Computed values

At the DFT-r2SCAN level, Zn3PtRh2U3 [P-62m, no. 189] shows a cell volume per atom of 19.1 A^3/atom.

According to r2SCAN+rVV10, Na2AgSb [F-43m] has a theoretical band gap of 0.12 eV.